Simulation summary

| Crystal | Space group | System | Theory | Bader charge on Bi [e] | Local magnetic moment on Bi [μB] | Defect relaxation volume [Å3] | Shortest Bi-C interatomic distance [angstrom] | Shortest Bi-Si interatomic distance [angstrom] | Shortest Bi-Ti interatomic distance [angstrom] |
|---|---|---|---|---|---|---|---|---|---|
| Ti3SiC2 | P63/mmc | Bi on Ti's site, the lowest of the inequivalent sites | DFT-r2SCAN | 0.70 | 0 | 12.8 | 2.52 | 2.89 | 3.16 |